{"compound": "aminated m-HfO₂(001) with 3.8 bridging NH₂/nm² and 3.8 bridging OH/nm²", "system": "reaction MoCl5 → MoCl4* + Cl*, 1.06 nm² surface unit cell", "method": "optB88-vdW//r2SCAN+rVV10", "remark": "r2SCAN+rVV10 missed its lab check on barriers; a higher saddle may lie on the way; an unconfirmed saddle; the saddle may be that of another motion; the slab has a lower form", "TS energy relative to separated reactants [eV]": -1.65}